Calculated properties

1. clean copper (111) versus OH-terminated amorphous SiO2 (4.1 OH/nm²), initial uptake of bis(N,N'-diisopropylacetamidinato)manganese with no inhibitor, precursor pressure of 10 Pa: transition-state theory on rev-vdW-DF2//r2SCAN+rVV10 (no better than guessing on published processes) (remark: this method missed its lab check on sticking probabilities; first steps on ideal surfaces, not a film's selectivity; one patch of a glass that a learned potential made; the slab has a lower form; this approach missed its lab check on selectivity; uptake on Cu(111) may be too high; uptake on SiO2 may be too high) log10 uptake rate on Cu(111) minus log10 uptake rate on SiO2 at 150 °C 0.0, log10 uptake rate on Cu(111) minus log10 uptake rate on SiO2 at 250 °C -0.7